Calculated properties

Q: What does HSE06 give for NiCo6Al (P4/mmm)?
A: The net magnetization is 1.39 μ_B/atom.

Task: estimate the optB88-vdW result for VMnIrRh (Pmmm) (remark: doubtful).
Answer: net magnetization 0.40 μ_B/atom

Task: estimate the PBEsol result for Mn4NiGa5 (P4/mmm) (on the lattice of Mn4NiAl5).
Answer: net magnetization 0.89 μ_B/atom

Task: estimate the r²SCAN result for CrPt6Cu (Fm-3m).
Answer: net magnetization 0.37 μ_B/atom

Q: What does optPBE-vdW give for CoP2O6 (P-31m) (on the lattice of CoAs2O6)?
A: The net magnetization is 0.33 μ_B/atom.

Task: estimate the PBEsol result for WIrCo2 (Cmcm) (+0.8% biaxial strain in the (010) plane).
Answer: net magnetization 0.14 μ_B/atom

Q: What does r²SCAN give for YCrPt6 (P4/mmm)?
A: The net magnetization is 0.36 μ_B/atom.

Q: What does LDA give for tetramanganese nitride (Pm-3m)?
A: The net magnetization is 0.33 μ_B/atom.
Experiment gives it a saturation moment per atom of 0.23 μB (ε, extrapolated to 0 K).

Q: What does vdW-DF2 give for Pb2CuReO6 (Fm-3m) (remark: doubtful: the run may have ended in a false, metastable or unconverged electronic or spin state)?
A: The net magnetization is 0.00 μ_B/atom.

Q: What does HSE06 give for MnFe8Co3Pd4 (P4mm)?
A: The net magnetization is 2.32 μ_B/atom.

Task: estimate the SCAN result for AlB2-type chromium diboride.
Answer: net magnetization 0.68 μ_B/atom

Task: estimate the TASK result for LuVNO (P4/mmm) (+4.5% biaxial strain in the (001) plane).
Answer: net magnetization 0.00 μ_B/atom